r2SCAN+rVV10 predicts that TiNbTe4 [P2/m] has a mean interband ε2 from 800 to 2500 nm of 18.
r²SCAN predicts that monoclinic Ca3N6Nb2Zr [C2/m, #12] has a mean interband ε2 from 800 to 2500 nm of 2.0.